Simulation summary

SnS-type single-layer SnSiSSe (top sublayer Si + Se, bottom sublayer Sn + S), uniform polarization reversal at fixed lattice, at the transition state by r2SCAN+rVV10 (remark: not checked against measurements) → Sn–Se interatomic distance around Sn with 5 nearest neighbours 2.65 Å, minimum Sn–S distance for 5-fold coordinated Sn 2.67 Å, maximum Sn-S distance for Sn with 5 neighbors 3.36 Å, Si–S interatomic distance around Si with 5 nearest neighbours 2.24 Å, minimum Si–Se distance for 5-fold coordinated Si 2.68 Å, maximum Si-Se distance for Si with 5 neighbors 3.33 Å